Compound	Symmetry	System	Theory	Result
VFeP	F-43m	-	DFT (r2SCAN)	hole effective mass (harmonic mean over directions) 0.969 m0
Mn6ZnGeC2	P4/mmm	sheared by +6.75% between the [100] and [001] axes	PW91	net magnetic moment μ 0.92 Bohr magnetons per atom
SnTiS2Te2	Pm	-	PBE+D3(BJ)	cell volume per atom 25.1 A^3/atom
ordered In0.5Ga0.5AlS3	R3	-	DFT-PBE	theoretical bandgap energy 1.69 eV